* Zr<sub>2</sub>Pt<sub>2</sub>Te<sub>2</sub>SSe<sub>5</sub> [Pm, monoclinic]: HSE06 (remark: doubtful: it includes the strain energy of another functional's geometry) energy of mixing ΔE<sub>mix</sub> (reference states: Zr<sub>2</sub>Pt<sub>2</sub>S<sub>3</sub>Se<sub>5</sub> and Zr<sub>2</sub>Pt<sub>2</sub>Te<sub>3</sub>Se<sub>5</sub>, both in space group Pm) 30.82 meV/atom